Computed values

According to r2SCAN with semicore states, an O atom (bonded to 3 In and 1 Zn at 2.01 to 2.25 Å) in amorphous In-Zn-O with In:Zn = 2:1 (sample 7, generated by quenching, no defect introduced) (remark: such values missed their lab check; a learned potential made the glass) has a ¹⁷O QCC (C_Q) of 2.54 MHz.
At the r2SCAN-D4//ωB97X-D3(BJ) level, the vapor-phase ligand metathesis of WO2Cl2 with SiH2Cl2 giving WH(O)2Cl and SiHCl3 (remark: not checked against measurements) shows an enthalpy of activation at 298 K (singlet pathway, from separated reactants) of 97.7 kJ/mol.
At the r2SCAN+rVV10 level, Al2SSe2 monolayer, α-In2Se3 structure, selenium-aluminum-sulfur-aluminum-selenium from the bottom (in a form with sixfold metals and the middle anion off-centre, on the polar form's lattice) (remark: not checked against measurements) shows a total energy minus that of the polar structure of 219.08 meV per 5-atom cell.
According to r2SCAN+rVV10, the band of the antisymmetric deformation of CH3 bonded to Si (6 modes per cell) at the reacting site after the step S-H* + SiMe3(NMe2) → S-SiMe3* + HNMe2 on 2×1-reconstructed (100) face of germanium with each row consisting of identically oriented SH–Ge–Ge–H dimers (supercell cross-section 1.3 nm²) (remark: the product may have lower forms) has an ω_harm (intensity-weighted mean) of 1434 cm⁻¹ and a vibrational wavenumber in the harmonic approximation with hydrogen exchanged for deuterium of 1035 cm⁻¹.
At the DFT (r2SCAN) level, Ba on Hf's site next to F on O's site in monoclinic HfO2 (P21/c) (charge -3, on the O site with 3 Hf at 2.04 to 2.14 Å) shows an O Bader charge (one atom, 3.0 Å from the defect center) of -1.34 e, an O Bader charge (one atom, 3.1 Å from the defect center) of -1.39 e, an O Bader charge (one atom, 3.3 Å from the defect center) of -1.28 e, a Hf Bader charge (one atom, 3.4 Å from the defect center) of 2.64 e, an average net Bader charge of 2 oxygen atoms at a distance of 3.8 Å from the defect centre of -1.32 e and a Hf Bader charge (one atom, 3.9 Å from the defect center) of 2.48 e.
According to DFT (r2SCAN), a substrate-free layer, 0.69 nm thick, parallel to the (100) plane of NbAs (I41md) (slab of 4 atomic layers, ordered F adlayer (2.4 atoms/nm²) on the top surface, 300 K, transport along [010]) (remark: not checked against measurements; a slightly lower magnetic state may exist) has a ballistic-limit G/W of 2.85 G₀/nm, a Sharvin conductance per unit cross section GSh/A of 0.318 ×10¹⁵ S/m², a (G_bal/A)/(G_bal/A)_bulk of 6.31 and a σ/σ_bulk in the constant relaxation time approximation with τ = τ_bulk of 2.92.
At the DFT (r2SCAN) level, an As atom occupying an O lattice site in monoclinic ZrO2 (O site, CN = 3 (Zr), d_avg = 2.09 Å, M = 0 μB (q = +1), 1 μB (q = 0), metastable at q = +1) (remark: it has rearranged away from the named sites; a lower electronic state was found; one charge is never the lowest (negative U); the carrier changes its orbital on the way; such barriers missed their lab check, and real ones can be far lower) shows a Marcus-theory energy barrier to electron capture, initial charge +1 of 0.00 eV.
According to r2SCAN ΔSCF on r2SCAN+rVV10 geometries, a C atom (bonded to 3 H and C) of intact adsorbed acetic acid on bare 4H-SiC(11-20) (adsorbate coverage of 0.93 per nm²) (remark: not checked against measurements; at best metastable, as a reacted form is lower) has a C 1s core-level shift with respect to C bound to 3 H and another C in gaseous AcOH of -1.54 eV, a ΔBE_initial-state(C 1s) vs. C bonded to 3 H and C in AcOH(g) of 0.55 eV and a core-hole screening contribution to the C 1s binding energy shift with respect to C bound to 3 H and another C in gaseous AcOH of -2.09 eV.
According to RPBE on r2SCAN geometries, one impact of a neutral 50 eV Ar atom on rearranged amorphous Si3N4 with NH2 and NH groups (angle of incidence 55° (normal = 0°), 1.34 Å from H 2.4 Å below the top and 1.36 Å from N 3.0 Å below the top, 0 K) (remark: not checked against measurements; one trajectory, not a mean; a learned potential made the glass) has an energy of the relaxed post-impact slab and all outgoing species at rest, relative to the initial slab plus the isolated projectile of 1.55 eV.
At the LAK on r2SCAN geometries level, a Zn atom (neighbours O at 1.94, 1.96 and 2.02 Å; H at 1.69 Å; nearest metal Ga at 3.08 Å; 1.69 Å from the defect) at an O vacancy holding one H (charge 0; as H on metal; the missing O was bonded to 1 In, 1 Ga and 1 Zn; nearest metals Ga at 1.9 Å, Zn at 2.0 Å, In at 2.1 Å, In at 3.2 Å and In at 3.2 Å) in non-crystalline In–Ga–Zn oxide with [In]:[Ga]:[Zn] = 2:3:1 (remark: not checked against measurements; a learned potential made the glass; it may ionize in a larger cell; the isotropic part lacks core polarization; this form is never the stable one in HSE06) shows a ⁶⁷Zn isotropic hyperfine parameter A_iso of 50.1 MHz, a smallest-magnitude principal value of the ⁶⁷Zn hyperfine tensor of 47.7 MHz, a principal ⁶⁷Zn hyperfine coupling constant of intermediate magnitude of 48.3 MHz and a ⁶⁷Zn hyperfine principal value (largest in magnitude) of 54.4 MHz.
According to harmonic transition-state theory on RPBE//rev-vdW-DF2, the reaction SiH2I2* → SiH2I* + I* on Si-terminated TaSi2(10-12) precovered with 6.5 I per nm² (1.53 nm² cell) (remark: the barrier may be far too high, as the path may not begin at the reactant's lowest pose; the layer rearranges into a higher form than its reference, and a lower one may exist; the search may have missed a lower arrangement of the layer; any barrier to entering the layer is left out) has a common logarithm of the reaction probability per surface collision from the gas phase at 300 °C, layer blocking not included of -37.2.
According to hybrid DFT (HSE06), an O atom (bonded to 3 Zr at 2.05 to 2.11 Å; 2.3 Å from the defect's centre; 1.6 Å into the amorphous ZrO2 from the interface) at an O vacancy (charge -1; spin moment 1 μB; 1.9 Å into the amorphous ZrO2 from the interface) in a stack of bilayer of a-ZrO2 on top of a-Al2O3 (remark: one small model of the interface) has a ground-state intrinsic atomic orbital (IAO) charge on the oxygen atom of -0.76 e.
At the HISS level, Zn on Si's site near the interface of pseudomorphic Si0.75Ge0.25 on Si(001) (2.0 Å into the Si from interface 1, at a site bonded to 4 Si) (remark: one site in one model; the same calculation in HSE06 missed its lab check) shows an energy of the 0/-1 transition level relative to the valence-band edge of Si0.75Ge0.25 of 0.07 eV and an energy of the -1/-2 transition level relative to the valence-band edge of Si0.75Ge0.25 of 0.56 eV.
According to r2SCAN molecular dynamics, the recoil ejection of Mo from the surface of initially clean Mo(100) with 10.1 S atoms added per nm² (Mo given 11.1 eV along the outward surface normal, 9 Mo-Mo and 4 Mo-S bonds to the rest of the surface, Δz = 1.56 Å below the highest atom, 0.79 nm² cell, 0 K, single run) has an outward normal displacement of Mo at t = 12.8 fs of 0.59 Å, an outward normal displacement of Mo at t = 23.74 fs of 1.03 Å, an outward normal displacement of Mo at t = 38.67 fs of 1.56 Å, an outward normal displacement of Mo at t = 52.04 fs of 2.01 Å, an outward normal displacement of Mo at t = 69.43 fs of 2.54 Å and an outward normal displacement of Mo at t = 88.99 fs of 3.08 Å.
According to BEEF-vdW on rev-vdW-DF2 geometries, an ordered monolayer of the thiol C12H23F3S (R-SH → RS* + ½ H2, R = 12,12,12-trifluorododecyl) on clean (100) facet of TiN (remark: not checked against measurements; a small difference, which magnifies errors) has a reaction energy per additional molecule as coverage goes from 3.20 to 3.74 nm⁻² (negative if favourable) of 0.5 eV and a reaction energy per additional molecule as coverage goes from 3.74 to 4.48 nm⁻² (negative if favourable) of -3.0 eV.
At the r2SCAN with a full core hole level, an O atom (of a hydroxyl; neighbours Zn at 1.99 Å (which has 4 O), Zn at 2.15 Å (4 O), Zn at 2.18 Å (5 O); H at 0.997 Å; 1.0 Å from the defect) at interstitial H (charge +1; as a hydroxyl; nearest metals Zn at 2.2 Å, Zn at 2.4 Å, Zn at 2.6 Å, Zn at 2.7 Å and In at 2.8 Å) in amorphous In-Zn-O with In:Zn = 1:5 (remark: such values missed their lab check; a learned potential made the glass) shows an O K-edge absorption onset shift relative to the same atom without the defect of 2.07 eV and an O K-edge XANES centroid shift (same atom, with defect minus without) of 0.73 eV.
At the PBEsol on HSE06 geometries level, a Tc atom occupying a Zn lattice site in wurtzite ZnO (P63mc) (charge +2, spin 1/2, about Cs symmetry, nucleus: O with 3 Zn at 1.95 to 1.97 Å and 1 Tc at 2.15 Å, 2.15 Å from the atom with the most spin) (remark: the ground state is unsure; rough, as it's sensitive to the k-mesh) shows a ¹⁷O hyperfine coupling (Axx + Ayy + Azz)/3 of 2.83 MHz and a uniaxial hyperfine constant b of the oxygen-17 nucleus (A∥ = a + 2b) of -1.66 MHz.
According to r2SCAN on r2SCAN+rVV10 geometries, a Mo atom (bonded to 2 O and 2 Cl, and to F of the surface) of intact adsorbed MoO2Cl2 on AlN(0001) with 3/4 ML of F (1 ML = one per top-layer Al atom) (adsorbate coverage of 1.00 per nm²) (remark: the slab has an unscreened polarization field; a bond of the surface opens; less sure, as electrons probably drifted into a level that the hole pulls down) has an atoms-in-molecules (AIM) charge on Mo with the core vacancy present and its charge counted of 2.20 e and a gain in QTAIM electron population of the adsorbate due to the core hole (exaggerates the charge transfer) of 0.42.
At the r2SCAN on HSE06 geometries level, P on Ga's site in zinc-blende GaP (F-43m) (charge +1, spin 1/2, about C3v symmetry, nucleus: P with 1 P at 2.25 Å and 3 Ga at 2.39 to 2.43 Å, 3.92 Å from the atom with the most spin, mean of 3 alike) shows a spin-up minus spin-down electron count in the atom's Voronoi cell of 0.062 electrons.
At the r2SCAN on HSE06 geometries level, the Ca–Sn complex (Ca_{Ga}–Sn_{Ga}) in monoclinic Ga2O3 (charge +1, spin 1/2, on the Ga site with 6 O at a mean 2.00 Å and the Ga site with 6 O at a mean 2.00 Å, about C1 symmetry, nucleus: Ga with 6 O at 1.94 to 2.08 Å, 4.38 Å from the atom with the most spin) shows a CQ(⁶⁹Ga) of 11.1 MHz and a spin-up minus spin-down electron count in the atom's Voronoi cell of 0.000 electrons.
According to r2SCAN+rVV10, a surface Ni atom (bonded to 5 Si, and to B of the adsorbate; 0.1 Å below the adsorbate-free surface's top heavy atom) beside intact adsorbed BH3 on bare NiSi (010) substrate (Pnma axes, b < a, c) (adsorbate coverage of 0.89 per nm²) (remark: the thin slab distorts; the surface is metastable, as it has a lower form) has a shortest Ni–Si bond length of 2.28 Å, a maximum Ni–Si bond length of 2.68 Å and a d(Ni–B_ads) of 2.20 Å.
At the DFT (LDA) level, perovskite NaTaO3 ((111) film at 0% biaxial strain, space group Pnma, pseudocubic axes a ≤ b ≤ c, single domain at 0 K and fixed strain) (remark: the same calculation in r2SCAN+rVV10 missed its lab check; functionals give different space groups; the soft mode is very sensitive to the pseudopotentials) shows an isotropic average of the static dielectric tensor of 112, a zero-frequency dielectric constant for E ⊥ film plane of 106, a static relative permittivity along the a axis of 104, a static permittivity εb of 104 and a static permittivity parallel to the c axis of 128.
At the rev-vdW-DF2 level, a bilayer of H-MoSTe (Te-Mo-S from the bottom) on H-MoSTe (S-Mo-Te from the bottom) in AbA AbA stacking (stacking written from the bottom layer up, anion sites capitalized) (remark: not checked against measurements; sensitive to the choice of valence shells) shows a relative energy with respect to AbA BcB stacking of 67.86 meV per unit cell and an interlayer separation measured between the facing planes of atoms of 4.177 Å.
According to HSE06 on r2SCAN geometries, an O atom (bonded to 2 In and 1 Ga; 3.97 Å from the defect) at an O vacancy holding one H (charge -1; as H on metal; the missing O was bonded to 1 In and 2 Ga; nearest metals In at 1.9 Å, Ga at 2.0 Å, Ga at 2.8 Å, Ga at 3.5 Å and Ga at 3.6 Å) in amorphous In-Ga-O with In:Ga = 1:5 (remark: such values missed their lab check; a learned potential made the glass; it may ionize in a larger cell; metals trap two of the electrons, and in HSE06 such forms are almost never as stable as charge +1) has a ¹⁷O QCC (C_Q) of 5.82 MHz.
According to optB88-vdW//rev-vdW-DF2, Ni(Me-amd) adsorbed on Si-terminated NiSi2(111) precovered with 5.2 Cl per nm² (1.15 nm² cell, Me-amd: N,N'-dimethylacetamidinate) (remark: the same calculation in rev-vdW-DF2 missed its lab check on clean surfaces) has a formation energy referenced to solid Ni and gas-phase CH4, NH3 and H2 of 2.01 eV and a weakening of adsorption relative to the clean surface (positive if weaker) of -0.24 eV.
According to r2SCAN on r2SCAN+rVV10 geometries, a surface O atom (bonded to H and 2 Zn, and to Pt of the adsorbate; donating an H bond to O; 0.1 Å below the adsorbate-free surface's top heavy atom) beside intact adsorbed Pt(MeCp)Me3 on a-InGaZnO4 functionalized with OH at 6.9 groups/nm² (adsorbate coverage of 0.86 per nm²) (remark: one small patch, and a learned potential made the glass; the surface is metastable, as it has a lower form; partly dissociated, with a bond stretched by over 18%; a bond of the surface opens) has a Bader effective charge of oxygen in the ground state of -1.27 e and an atoms-in-molecules (AIM) charge on O with the core vacancy present and its charge counted of -1.04 e.
According to LAK on r2SCAN geometries, an O atom (bonded to 1 In, 1 Ga and 2 Zn; 3.59 Å from the defect) at an O vacancy (charge 0; the missing O was bonded to 1 In, 2 Ga and 1 Zn; nearest metals Ga at 1.8 Å, In at 1.8 Å, Zn at 2.5 Å, Ga at 2.5 Å and Ga at 3.5 Å) in non-crystalline In–Ga–Zn oxide with [In]:[Ga]:[Zn] = 3:2:1 (remark: such values missed their lab check; a learned potential made the glass; the sign means little, as η is near 1) has a ¹⁷O QCC (C_Q) of 1.74 MHz.
At the LAK on r2SCAN geometries level, an O atom (bonded to 2 Ga and 1 Zn; 3.87 Å from the defect) at an O vacancy with one H 4.1 Å away (charge -1; as H on metal; the missing O was bonded to 2 Ga and 1 Zn; the metals nearest to the vacant site are Zn at 1.3 Å, Ga at 1.4 Å, Ga at 2.5 Å, Ga at 3.3 Å and Ga at 3.7 Å) in amorphous Ga-Zn oxide (Ga:Zn = 2:1) (remark: such values missed their lab check; a learned potential made the glass; metals trap two of the electrons; includes a lasting rearrangement of the glass) shows a ¹⁷O QCC (C_Q) of 5.67 MHz.
At the LAK on r2SCAN geometries level, an O atom (of a hydroxyl; neighbours Zn at 1.88 Å (which has 4 O), Zn at 1.90 Å (3 O); H at 0.973 Å; 0.97 Å from the defect) at interstitial H (charge -1; as a hydroxyl; nearest metals Zn at 2.4 Å, Zn at 2.4 Å, Ga at 2.5 Å, Zn at 2.9 Å and Zn at 3.1 Å) in amorphous Ga-Zn-O with Ga:Zn = 1:2 (remark: such values missed their lab check; a learned potential made the glass; metals trap two of the electrons, and in HSE06 such forms are almost never as stable as charge +1; includes a lasting rearrangement of the glass) shows a ¹⁷O QCC (C_Q) of -6.64 MHz and an electric-field-gradient (EFG) asymmetry η of 0.67.
According to (RPA+rSE)@PBEsol//r2SCAN+rVV10, the reaction O(surface) + H2S(g) → S(surface) + H2O(g) on initially bare α-Al2O3(0001), after replacing 2.9 O per nm² by S (1.37 nm^2 surface supercell) (remark: not checked against measurements; a rebuilt layer, which a real surface needn't reach) has an integral reaction energy at this coverage, averaged from zero coverage of 0.88 eV.
According to r2SCAN on r2SCAN+rVV10 geometries, a C atom (in C2H5; bonded to 3 H and C) of the adsorbed product of the step ZnEt2 → ZnEt* + Et* on pristine Cu(100) (adsorbate coverage of 0.99 per nm²) (remark: the product may have lower forms) has a Bader effective charge of carbon in the ground state of 0.01 e, an atoms-in-molecules (AIM) charge on C with the core vacancy present and its charge counted of -1.11 e and a gain in QTAIM electron population of the adsorbate due to the core hole (exaggerates the charge transfer) of 0.51.
According to rev-vdW-DF2//r2SCAN+rVV10, the reaction 2 N(surface) + 3 H2O(g) → 3 O(surface) + 2 NH3(g) on initially bare GaN(10-10), after replacing 2 N by 3 O at 2.0 places per nm² (0.99 nm^2 surface supercell) (remark: not checked against measurements) has an integral reaction energy at this coverage, averaged from zero coverage of -3.01 eV and an avg. reaction energy, initial coverage 1.0 nm⁻², final coverage as stated of -3.10 eV.